Simulation summary

Q: What does EAM (force field) give for Al₂Co₂Ti (R3m) (remark: doubtful: it relaxed to a cell whose proportions differ from the given one's by over 8%)?
A: The elastic stiffness coefficient c44 is 39.62 GPa, the ν_H is 0.315, the speed of sound (longitudinal, polycrystalline) is 5.787 km s⁻¹, the transverse sound velocity v_t of the polycrystalline aggregate is 3.005 km s⁻¹ and the elastic Debye temperature θ_D is 409.8 K.

Q: What does r²SCAN+D4 give for a sheet of CuAsF5 (C2/c) (2 layers) (remark: not the ground state; doubtful)?
A: The electron effective mass m* is 1.55 m₀.

Task: estimate the r2SCAN result for a Hf dopant on a Sc site (Hf_Sc) in ordered Sc₀.₂₅In₀.₅Al₀.₂₅N (Amm2) (1 out of 4) (remark: doubtful).
Answer: substitution energy E_sub 0.63 eV

Q: What does PBEsol give for the (110) surface plane of GaOsNbMg (F-43m) (6.6 Å thick)?
A: The surface energy is 2.02 J m-2.